DFT results

| Compound | Symmetry | Method | Result | experiment |
|---|---|---|---|---|
| BaRh2Sb2 | I4/mmm | r²SCAN+rVV10 | density 7.95 g/cm3; cohesive energy (E_coh) 4.66 eV/atom; density of states at the Fermi level 0.68 per eV per atom | - |
| La2PBr2 | P-3m1 | vdW-DF3-opt2 | density 5.03 g/cm3; formation energy ΔEcp relative to the most competing phases -12 meV atom⁻¹; density of states at the Fermi level 0.35 per eV per atom | - |
| N1 Ni1 P1 Th1 | P4/nmm | DFT-r2SCAN | density 8.50 g/cm3; formation energy ΔEcp relative to the most competing phases -35 meV atom⁻¹; cohesive energy (E_coh) 6.07 eV/atom; density of states at the Fermi level 0.34 per eV per atom | - |
| In1 Li3 O4 Rb2 | Ibam | DFT-r2SCAN | density 4.15 g/cm3; cohesive energy (E_coh) 3.74 eV/atom | - |
| Br1 Nb1 S1 | R3m | DFT-r2SCAN | density 4.96 g/cm3; formation energy ΔEcp relative to the most competing phases 18 meV atom⁻¹; cohesive energy (E_coh) 4.81 eV/atom | - |
| K4 O4 Si1 | P-421c | DFT-r2SCAN | density 2.67 g/cm3; cohesive energy (E_coh) 4.32 eV/atom | - |
| CoRhO2(OH)2 | C2/m | r²SCAN+rVV10 | density 5.67 g/cm3; formation energy ΔEcp relative to the most competing phases 44 meV atom⁻¹; cohesive energy (E_coh) 4.49 eV/atom | - |
| Cs1 O2 Sc1 | P63/mmc | r²SCAN+rVV10 | density 5.47 g/cm3; cohesive energy (E_coh) 5.56 eV/atom | - |
| CuI | P-43m | r²SCAN+rVV10 | density 6.11 g/cm3; cohesive energy (E_coh) 2.95 eV/atom | CuI (F-43m): density = 5.63 g/cm³ (298 K), cohesive energy = 2.66 eV per atom (heats of formation) |
| Ga1 H2 Na1 | P3121 | DFT-r2SCAN | density 2.80 g/cm3; formation energy ΔEcp relative to the most competing phases 35 meV atom⁻¹; cohesive energy (E_coh) 2.33 eV/atom | - |
| Ba2 Pd4 Sr1 Y1 | Pmm2 | DFT-r2SCAN | density 6.56 g/cm3; cohesive energy (E_coh) 3.92 eV/atom; density of states at the Fermi level 0.46 per eV per atom | - |
| KSbO3 | R-3 | DFT-r2SCAN | density 4.51 g/cm3; formation energy ΔEcp relative to the most competing phases 6 meV atom⁻¹; cohesive energy (E_coh) 4.16 eV/atom | - |
| As1 Se1 Ta4 | P4mm | DFT-r2SCAN | density 12.92 g/cm3; formation energy ΔEcp relative to the most competing phases 41 meV atom⁻¹; cohesive energy (E_coh) 6.68 eV/atom; density of states at the Fermi level 0.37 per eV per atom | - |
| TiFeSb | F-43m | DFT-r2SCAN | density 6.94 g/cm3; formation energy ΔEcp relative to the most competing phases 22 meV atom⁻¹; cohesive energy (E_coh) 4.32 eV/atom; density of states at the Fermi level 0.40 per eV per atom | - |
| K1 N2 Ta1 | P4/nmm | DFT-r2SCAN | density 6.08 g/cm3; formation energy ΔEcp relative to the most competing phases 103 meV atom⁻¹; cohesive energy (E_coh) 5.61 eV/atom | - |
| I16 Pb7 Zn1 | C2/m | rev-vdW-DF2 | density 5.92 g/cm3; formation energy ΔEcp relative to the most competing phases 21 meV atom⁻¹ | - |
| B2 Ge1 Ir6 Sn4 | Amm2 | DFT-r2SCAN | density 13.70 g/cm3; formation energy ΔEcp relative to the most competing phases 19 meV atom⁻¹; cohesive energy (E_coh) 5.83 eV/atom; density of states at the Fermi level 0.19 per eV per atom | - |
| γ-Ca2SiO4 | Pnma | DFT-r2SCAN | density 2.98 g/cm3; formation energy ΔEcp relative to the most competing phases -34 meV atom⁻¹; cohesive energy (E_coh) 6.21 eV/atom | density = 2.97 g/cm³ (γ (shannonite)) |
| NaBaPO4 | P3m1 | DFT-r2SCAN | density 4.29 g/cm3; formation energy ΔEcp relative to the most competing phases -4 meV atom⁻¹; cohesive energy (E_coh) 5.41 eV/atom | NaBaPO4 (phase not stated): density = 4.27 g/cm³ (Eu-doped) |
| UGa2 | P6/mmm | DFT-r2SCAN | density 9.82 g/cm3; cohesive energy (E_coh) 4.10 eV/atom; density of states at the Fermi level 0.637 per eV per atom | density = 10.3 g/cm³ (AlB2 type, 298 K, X-ray density, X-ray diffraction) |
| LaAl6 | P42/mnm | DFT-r2SCAN | density 3.64 g/cm3; formation energy ΔEcp relative to the most competing phases 40 meV atom⁻¹; cohesive energy (E_coh) 3.88 eV/atom; density of states at the Fermi level 0.37 per eV per atom | - |
| ordered Na1.5Li0.5MoO4 | R-3m | DFT-r2SCAN | density 3.70 g/cm3; cohesive energy (E_coh) 5.01 eV/atom | - |
| Al1 Mg1 O4 Sc1 | P2/m | DFT-PBE | density 3.45 g/cm3; formation energy ΔEcp relative to the most competing phases 31 meV atom⁻¹; cohesive energy (E_coh) 6.17 eV/atom | - |
| Te2 W1 | Pnma | r²SCAN+D4 | density 9.15 g/cm3; formation energy ΔEcp relative to the most competing phases -70 meV atom⁻¹; density of states at the Fermi level 0.13 per eV per atom | Te2 W1 (Pmn21): density = 9.43 g/cm³ |